DFT results

1. gamma-TiAl [P4/mmm], at 9 GPa: GGA-PBEsol (remark: without LO-TO splitting) highest phonon wavenumber at q = 0 (without LO–TO splitting) 352 cm⁻¹